Simulation summary

* (100) GeVO$_4$ surface in No. 109: r²SCAN+U surface energy γ 0.85 J m⁻²
* (0001) ZrCu$_2$Zn$_3$ surface in No. 191: r2SCAN surface energy γ 1.77 J m⁻²
* InGa$_2$Al$_3$As$_6$ in No. 21: HSE06 theoretical E$_{gap}$ 1.79 eV
* Hf$_2$AgB$_3$ in No. 63: r2SCAN V/N 11.9 A^3/atom
* (111) EuNi$_2$As$_2$ surface in No. 129: r2SCAN workfunction 4.06 eV
* Ti$_3$NbVO$_{11}$ in No. 11: r²SCAN+rVV10 theoretical E$_{gap}$ 1.25 eV
* La$_2$CeYTi$_2$O$_{10}$ in No. 6, temperature: 1600: PET-OMat, by classical dynamics at 300 K coefficient of linear thermal expansion (CLTE) at 300 K from MD simulations using a universal machine-learning potential 11.1 ppm/K
* K3SrCaY3Mn4O16 in P-1: r2SCAN V/N 12.4 A^3/atom
* Si$_{31}$P$_2$Se$_{32}$S$_{31}$ in No. 1: vdW-DF3-opt2 V/N 24.4 A^3/atom
* (111) YNi$_4$Sn surface in No. 216, treated as non-magnetic: r2SCAN surface energy γ 1.55 J m⁻²
* ThTe2 in P-3m1: r²SCAN+D4 E$_f$ -1.37 eV per atom
* Zn$_4$ScTe$_6$ in No. 12: r²SCAN+rVV10 theoretical smallest direct gap 0.35 eV
* (001) HfRu$_2$In$_2$ surface in No. 139, slab: large: r2SCAN CO adsorption energy (r2SCAN) -0.19 eV
* CoSn$_3$Br$_3$ in No. 11: r²SCAN+rVV10 (remark: the magnetic order is undecided) magnetic moment 0.07 μB/atom
* BaBeTe2 in I-42d: r2SCAN E$_f$ -1.15 eV per atom
* Ca$_{10}$CoCr$_9$O$_{38}$(O$_2$) in No. 1: r²SCAN+U bulk modulus K 68 GPa
* brianite (Na$_2$CaMg(PO$_4$)$_2$), Na self-interstitial: r2SCAN Na binding energy (one added atom) -3.39 eV, insertion voltage V$_{ins}$ (one Na atom added) -3.39 V, relaxation volume of one Na interstitial 41.0 Å3
* MnCo in No. 129: r2SCAN magnetic moment 0.00 μB/atom
* Ba2BiScO6 in Fm-3m: HSE06 theoretical smallest direct gap 3.55 eV, theoretical band gap with SOC 3.55 eV
* KNb$_2$O$_5$ in No. 62: r2SCAN E$_f$ -2.73 eV per atom
* LaB$_3$C$_3$ in No. 223: r2SCAN magnetic moment 0.00 μB/atom
* LiThCu$_4$ in No. 186: r2SCAN G 39 GPa, E 105 GPa
* Sn$_2$NbVB$_4$O$_6$N$_4$ in No. 149: r2SCAN ρ 3.51 g/cc, formation energy ΔE$_{cp}$ relative to the most competing phases 30 meV per atom, cohesive energy (E$_{coh}$) 6.20 eV per atom
* ThP$_2$O$_7$ in No. 205: HSE06 theoretical smallest direct gap 7.40 eV, theoretical band gap with SOC 7.34 eV
* HfZrO$_4$ in No. 13: r2SCAN V/N 12.4 A^3/atom
* La$_5$Ni$_2$Si$_3$ in No. 6: r2SCAN V/N 24.7 A^3/atom
* NiIr11PtCdSn12Bi2 in R3m: r2SCAN ρ 12.66 g/cc, formation energy ΔE$_{cp}$ relative to the most competing phases 31 meV per atom, cohesive energy (E$_{coh}$) 4.99 eV per atom, total DOS at the Fermi energy 0.39 per eV per atom
* WPtSi$_4$ in No. 64: r2SCAN G 91 GPa, E 230 GPa
* Sr$_4$Mg$_2$RuO$_4$ in No. 139: r²SCAN+rVV10 V/N 16.9 A^3/atom
* Pa$_3$Pt in No. 62: r2SCAN ρ 15.88 g/cc, formation energy ΔE$_{cp}$ relative to the most competing phases 79 meV per atom, cohesive energy (E$_{coh}$) 6.61 eV per atom, total DOS at the Fermi energy 1.57 per eV per atom
* InRe$_3$N$_6$ in No. 182: r2SCAN ρ 10.62 g/cc
* Li$_8$TaNb$_7$O$_{24}$ in No. 146: r2SCAN V/N 10.6 A^3/atom